Simulation summary

Task: estimate the r²SCAN result for a LaNiZn(101) slab [Pnma, #62] (no spin).
Answer: E<sub>surf</sub> 0.98 J/m²

Q: What does derived from HSE06, and from a hydrogen-like model (on r2SCAN's band mass), and from the study of a defect (r2SCAN, against HSE06's band edges) give for interstitial H in CaIn2O4 [Fd-3m]?
A: The E<sub>form</sub>(H⁺) at the H donor level is 2.08 eV.

Task: estimate the r2SCAN+rVV10 result for zinc germanate [I-42d, #122] (no spin).
Answer: theoretical E<sub>g</sub> 2.56 eV
When Zn2GeO4 (willemite, R-3) is measured, the band gap is 4.6 eV.

Q: What does r²SCAN give for a neutral Ir-site vacancy in BaIrGa<sub>3</sub> [Imma, #74] (Ir-rich)?
A: The formation energy E<sub>f</sub> is 2.20 eV.

Q: What does r²SCAN give for manganese mononitride [P4/mmm, #123]?
A: The magnetization M is 0.17 μB/atom.

Q: What does r2SCAN+rVV10 give for LiAsTeO6 [P321]?
A: The mean atomic volume is 10.1 Å³ per atom.

Q: What does r²SCAN give for tantalum digermanide [I4/mmm, #139]?
A: The theoretical density is 11.22 g/cc, the energy relative to the most stable decomposition products is 77 meV/atom, the crystal binding energy relative to isolated atoms is 5.38 eV/atom and the DOS at the Fermi level is 0.25 per eV per atom.
In experiments on TaGe2 (CrSi2 type, P6222), the density is 11.28 g/cm³ (pycnometric).

Task: estimate the r2SCAN+rVV10 result for Sr<sub>5</sub>Ta<sub>4</sub>O<sub>15</sub> [P-3m1, #164].
Answer: modulus of rigidity 68 GPa and modulus of elasticity in tension 177 GPa